ordered CdS₀.₅Se₀.₅ in P4/mmm / PET-OMat-S (machine-learned potential) / formation energy from the elements: -0.48 eV atom⁻¹
Ba2TiSnO6 in P4/mmm / DFT (PBE) / formation energy from the elements: -2.63 eV atom⁻¹
GaIn₂As₃ in P6₃mc / SCAN (remark: doubtful: it includes the strain energy of another functional's geometry) / formation energy from the elements: -0.30 eV atom⁻¹
GaIn₅Pt₃Gd in Pmmn / PBE+U / formation energy from the elements: -0.51 eV atom⁻¹
CuCo in P6̄m2 / DFT (r2SCAN) (remark: doubtful: it includes the strain energy of another functional's geometry) / formation energy from the elements: 0.11 eV atom⁻¹
GePb₂O₆ in C2 / AM05 (remark: doubtful: it includes the strain energy of another functional's geometry) / formation energy from the elements: -1.01 eV atom⁻¹
BaSrF4 in P4/mmm / DFT (PBE) / formation energy from the elements: -3.89 eV atom⁻¹
Nb₂Hf₂ZrN₅ in Imm2 / DFT (LDA) (remark: doubtful: it includes the strain energy of another functional's geometry) / formation energy from the elements: -1.86 eV atom⁻¹
NbWSe₂Te₂ in P3m1 / PET-MAD-S 1.6 (machine-learned potential) (remark: doubtful: it includes the strain energy of another functional's geometry) / formation energy from the elements: -0.53 eV atom⁻¹
Al₂NP in P3̄m1 / DFT (r2SCAN) (remark: doubtful: it includes the strain energy of another functional's geometry) / formation energy from the elements: -0.30 eV atom⁻¹
LaScSi in I4/mmm / DFT (PBEsol) / formation energy from the elements: -0.64 eV atom⁻¹
Zn₃SeTe₂ in P3m1 / r2SCAN+rVV10 (remark: doubtful: it includes the strain energy of another functional's geometry) / formation energy from the elements: -0.60 eV atom⁻¹